When a B atom (bonded to 3 H, and to N and 2 Ti of the surface) of intact adsorbed BH3 on pristine TiN(100) (coverage 0.86 per nm²) is calculated with r2SCAN on r2SCAN+rVV10 geometries, the initial-state Bader charge of B (no core hole) is 1.84 e, the atoms-in-molecules (AIM) charge on B with the core vacancy present and its charge counted is 0.22 e and the increase in the adsorbate's Bader electron population with the core hole (an overestimate of the charge transfer) is 0.89.

When the reaction WF6 → WF5* + F* (dissociative adsorption) on bare Cu2O(111) (1.24 nm² cell) is calculated with RPBE//r2SCAN+rVV10 (remark: not checked against measurements; other bonds change too), the E_rxn of the product vs. separated reactants is -0.19 eV.

When a Cl atom (in ClH2Si; bonded to Si, and to Si of the surface) of reacted SiH2Cl2 (split into ClH2Si (on C and Si) and Cl (on Si)) on non-passivated (112̄0) surface of 4H-SiC (coverage 0.93 per nm²) is calculated with HSE06 ΔSCF on r2SCAN+rVV10 geometries (remark: not checked against measurements; other products may be lower), the chemical shift ΔEb of the chlorine 2p3/2 binding energy relative to chlorine bonded to silicon in SiH₂Cl₂ vapour is -0.41 eV.

When Pd5 cluster on Ag(111) (lowest flat-lying form) is calculated with r2SCAN+rVV10, the d_min(Pd-Pd) in the cluster is 2.68 Å, the nearest-neighbor distance to a surface Ag atom is 2.67 Å, the total Bader charge of the cluster is -0.62 e, the cluster net spin magnetic moment from Hirshfeld analysis is 0.0 μB and the E_adh (vs. isolated cluster at its as-adsorbed geometry, positive if bound) is 9.90 eV.

We ran DFT-r2SCAN on an O atom (bonded to 1 In and 2 Ga; to 1 In, 2 Ga and 1 Zn without the defect; 3.48 Å from the defect) at interstitial H (charge -1; as a hydroxyl; nearest metals Zn at 2.2 Å, Ga at 2.2 Å, In at 2.7 Å, Zn at 2.8 Å and Ga at 3.1 Å) in amorphous indium gallium zinc oxide with an atomic ratio of In:Ga:Zn = 1:2:1 (remark: such values missed their lab check; a learned potential made the glass; metals trap two of the electrons, and in HSE06 such forms are almost never as stable as charge +1) and found that its C_Q(¹⁷O) is 5.52 MHz and its quadrupolar asymmetry parameter ηQ is 0.40.

When the gas-phase reaction Ru(C2H5)Cp(CO)2 + SiH(OSiH3)3 → RuH(C2H5)(CO)2 + Si(OSiH3)3(cyclo[CHCHCHCHCH]) (second reactant: a molecular model of a hydride; surface modeled: silica) is calculated with ωB97X-D3(BJ) (ωB97X-V for some structures), the entropy of reaction at 298 K and 1 bar is 14.2 J/(mol K) and the ZPE correction to ΔH_rxn is -8.8 kJ/mol.

We ran DFT-PBEsol on a palladium interstitial in alpha-quartz germanium dioxide (in the lowest form on its migration path) (remark: a rival form or path lies close; not checked against measurements) and found that its V_rel (q = 0) is 17.9 Å3.

When a surface Ga atom (bonded to 5 O, and to O of the adsorbate; 1.6 Å below the adsorbate-free surface's top heavy atom) beside intact adsorbed acetic acid on β-Ga₂O₃ (010) surface without adsorbates (coverage 0.73 per nm²) is calculated with r2SCAN ΔSCF on r2SCAN+rVV10 geometries (remark: its lab check passed, but had no case like this; the surface is metastable, as it has a lower form; at best metastable, as a reacted form is lower; a bond of the surface opens), the EB(Ga 2p3/2) − EB(substrate Ga 2p3/2) is 0.04 eV, the initial-state contribution to the substrate-referenced gallium 2p3/2 binding-energy shift is -0.03 eV and the core-hole screening contribution to the Ga 2p3/2 BE shift relative to the substrate signal is 0.07 eV.